Calculated properties

Task: estimate the r2SCAN+rVV10 result for the (100) surface of Tl2Sn2S3 (space group C2/c).
Answer: surface energy γ 0.4 J/m2

Q: What does r2SCAN+rVV10 give for CoBr2(010) (space group Pnnm)?
A: The surface energy γ is 0.3 J/m2.

Task: estimate the r²SCAN result for FeIr3(111) (space group Pm-3m).
Answer: surface energy γ 2.3 J/m2

Task: estimate the r2SCAN+rVV10 result for the (110) surface of Ga2SbAs (space group Pna21).
Answer: surface energy γ 0.7 J/m2

Q: What does r²SCAN give for GeTcO4(112) (space group I41md) (remark: may be polar)?
A: The surface energy γ is 1.6 J/m2.

Q: What does r2SCAN+rVV10 give for Cs3Sb2Br6Cl3(0001) (space group P-3m1)?
A: The surface energy γ is 0.1 J/m2.

Task: estimate the r²SCAN result for the (213) surface of TlAlTe2 (space group I-42d).
Answer: surface energy γ 0.3 J/m2

Q: What does r²SCAN give for Cs2IF(100) (space group P4/nmm)?
A: The surface energy γ is 0.2 J/m2.

Q: What does r²SCAN give for Cs3GeTeS3(110) (space group C2/m)?
A: The surface energy γ is 0.1 J/m2.

Q: What does r²SCAN give for ClF5(110) (space group I4)?
A: The surface energy γ is 0.0 J/m2.

Q: What does r²SCAN give for RhCuZn2(110) (space group Fm-3m)?
A: The surface energy γ is 1.5 J/m2.

Q: What does r2SCAN+rVV10 give for SnGeS3(102) (space group Pnma)?
A: The surface energy γ is 0.2 J/m2.

Task: estimate the r²SCAN result for the (112) surface of TiNi9Si2 (space group P4/mmm) (no spin).
Answer: surface energy γ 2.4 J/m2

Q: What does r2SCAN+rVV10 give for full-Heusler Sr2AuBi(321)?
A: The surface energy γ is 0.7 J/m2.

Task: estimate the r²SCAN result for V8WGe(10-2) (space group P2/m).
Answer: surface energy γ 2.8 J/m2

Task: estimate the r²SCAN result for Fe5SiB2(110) (space group I4/mcm).
Answer: surface energy γ 2.4 J/m2